Task: estimate the PBE0-D3(BJ)//ωB97X-D3(BJ) result for the gas-phase dissociative ionization e⁻ + IrCp(CO)(NCMe) → IrCp(NCMe) + CO⁺ + 2 e⁻ (NCMe: acetonitrile) (remark: not checked against measurements).
Answer: thermochemical threshold at 0 K 15.83 eV

Task: estimate the r2SCAN-D4//ωB97X-D3(BJ) result for the gas-phase dissociative electron attachment e⁻ + YCp2H → YCpH + Cp⁻ (remark: not checked against measurements).
Answer: thermochemical threshold at 0 K 2.74 eV

Q: What does CCSD(T)//ωB97X-D3(BJ) give for the gas-phase dissociative electron attachment e⁻ + Hf(MeCp)Me → Hf(MeCp) + CH3⁻ (remark: not checked against measurements; spin-contaminated)?
A: The thermochemical threshold at 0 K is 2.88 eV.

Q: What does r2SCAN-D4//ωB97X-D3(BJ) give for the gas-phase dissociative ionization e⁻ + Cu(nacnac)(PF3) → Cu(PF3) + nacnac⁺ (rearranged) + 2 e⁻ (nacnac: N,N'-dimethyl-2,4-pentanediiminato) (remark: not checked against measurements)?
A: The thermochemical threshold at 0 K is 9.17 eV.

Q: What does CCSD(T)//ωB97X-D3(BJ) give for the polar dissociation of gaseous HfCl3(NSi2H6) under electron impact (negative ion: HfCl3⁻, positive ion: rearranged NSi2H6⁺) (remark: not checked against measurements)?
A: The thermochemical threshold at 0 K is 9.39 eV.

Q: What does r2SCAN-D4//ωB97X-D3(BJ) give for the gas-phase ion-pair formation e⁻ + V(NtBu)H3 → VH3⁻ + NtBu⁺ (rearranged) + e⁻ (remark: not checked against measurements; the double hybrid and the other functionals disagree)?
A: The thermochemical threshold at 0 K is 8.94 eV.

Task: estimate the ωB97M-V//ωB97X-D3(BJ) result for the gas-phase ion-pair formation e⁻ + Co(CO)2(NO)(thf) → Co(CO)(NO)(thf)⁻ (as loosely held pieces) + CO⁺ + e⁻ (thf: tetrahydrofuran) (remark: not checked against measurements; spin-contaminated).
Answer: thermochemical threshold at 0 K 14.36 eV

Task: estimate the CCSD(T)//ωB97X-D3(BJ) result for the gas-phase dissociative electron attachment e⁻ + GeH2(NMe2)2 → GeH(NMe2)2 + H⁻ (remark: not checked against measurements).
Answer: thermochemical threshold at 0 K 2.75 eV

Q: What does CCSD(T)//ωB97X-D3(BJ) give for the gas-phase ion-pair formation e⁻ + OsOCl4 → OsOCl3⁺ + Cl⁻ + e⁻ (remark: not checked against measurements; some of this molecule's thresholds have a large triples correction)?
A: The thermochemical threshold at 0 K is 8.12 eV.

Q: What does CCSD(T)//ωB97X-D3(BJ) give for the gas-phase dissociative ionization e⁻ + AlCl2(NHtBu) → AlCl(NHtBu) + Cl⁺ + 2 e⁻ (remark: not checked against measurements)?
A: The thermochemical threshold at 0 K is 17.98 eV.

Q: What does r2SCAN-D4//ωB97X-D3(BJ) give for the gas-phase dissociative ionization e⁻ + Y(NMe2)3 → Y(NMe2)2⁺ + NMe2 + 2 e⁻ (remark: not checked against measurements)?
A: The thermochemical threshold at 0 K is 8.40 eV.

Q: What does ωB97M-V//ωB97X-D3(BJ) give for the gas-phase dissociative electron attachment e⁻ + CoCp(C4H6) → Co(C4H6)⁻ + Cp (ligand: butadiene) (remark: not checked against measurements; the double hybrid and the other functionals disagree; a ground state's spin is unsure; spin-contaminated)?
A: The thermochemical threshold at 0 K is 3.28 eV.

Task: estimate the r2SCAN-D4//ωB97X-D3(BJ) result for the gas-phase ion-pair formation e⁻ + YCl2(NEt2) → YCl2⁻ + NEt2⁺ (rearranged) + e⁻ (remark: not checked against measurements).
Answer: thermochemical threshold at 0 K 7.69 eV

Task: estimate the CCSD(T)//ωB97X-D3(BJ) result for the gas-phase ion-pair formation e⁻ + Hf(NMe2)(OH)3 → Hf(NMe2)(OH)2⁺ + OH⁻ + e⁻ (remark: not checked against measurements).
Answer: thermochemical threshold at 0 K 9.83 eV

Q: What does PBE0-D3(BJ)//ωB97X-D3(BJ) give for the gas-phase dissociative ionization e⁻ + Cu(nacnac)(CNMe) → Cu(nacnac) + CNMe⁺ + 2 e⁻ (CNMe: methyl isocyanide, nacnac: N,N'-dimethyl-2,4-pentanediiminato) (remark: not checked against measurements)?
A: The thermochemical threshold at 0 K is 12.73 eV.

Task: estimate the PBE0-D3(BJ)//ωB97X-D3(BJ) result for the gas-phase dissociative ionization e⁻ + MoCl4(NMe2) → MoCl4 + NMe2⁺ (rearranged) + 2 e⁻ (remark: not checked against measurements).
Answer: thermochemical threshold at 0 K 7.60 eV

Q: What does CCSD(T)//ωB97X-D3(BJ) give for the gas-phase dissociative ionization e⁻ + MgH(NEt2) → MgH + NEt2⁺ (rearranged) + 2 e⁻ (remark: not checked against measurements)?
A: The thermochemical threshold at 0 K is 8.28 eV.

Q: What does CCSD(T)//ωB97X-D3(BJ) give for the gas-phase dissociative electron attachment e⁻ + SiCl4(NHMe2) → SiCl3(NHMe2)⁻ (as loosely held pieces) + Cl (remark: not checked against measurements)?
A: The thermochemical threshold at 0 K is 1.49 eV.

Q: What does r2SCAN-D4//ωB97X-D3(BJ) give for the gas-phase dissociative ionization e⁻ + Cu(acac)(thf) → Cu(acac)⁺ + THF + 2 e⁻ (acac: acetylacetonato, thf: tetrahydrofuran) (remark: not checked against measurements; the double hybrid and the other functionals disagree)?
A: The thermochemical threshold at 0 K is 8.24 eV.

Q: What does ωB97M-V//ωB97X-D3(BJ) give for the gas-phase dissociative electron attachment e⁻ + Hf(SiCl3)(NMe2)3 → Hf(NMe2)3⁻ + SiCl3 (remark: not checked against measurements)?
A: The thermochemical threshold at 0 K is 3.55 eV.

Q: What does r2SCAN-D4//ωB97X-D3(BJ) give for the gas-phase ion-pair formation e⁻ + TeCl(NEt2) → Te(NEt2)⁺ + Cl⁻ + e⁻ (remark: not checked against measurements; a ground state's spin is unsure)?
A: The thermochemical threshold at 0 K is 6.37 eV.

Q: What does PBE0-D3(BJ)//ωB97X-D3(BJ) give for the gas-phase ion-pair formation e⁻ + Sc(OH)(OiPr)2 → Sc(OH)(OiPr)⁺ + OiPr⁻ + e⁻ (remark: not checked against measurements)?
A: The thermochemical threshold at 0 K is 8.87 eV.

Q: What does PBE0-D3(BJ)//ωB97X-D3(BJ) give for the gas-phase dissociative electron attachment e⁻ + SbCl3(SMe2) → SbCl2(SMe2)⁻ (as loosely held pieces) + Cl (remark: not checked against measurements; a ground state's spin is unsure)?
A: The thermochemical threshold at 0 K is 1.67 eV.

Q: What does ωB97M-V//ωB97X-D3(BJ) give for the gas-phase dissociative ionization e⁻ + Ti(OMe)4(NHMe2) → Ti(OMe)3(NHMe2) + OCH3⁺ (rearranged) + 2 e⁻ (remark: not checked against measurements)?
A: The thermochemical threshold at 0 K is 10.87 eV.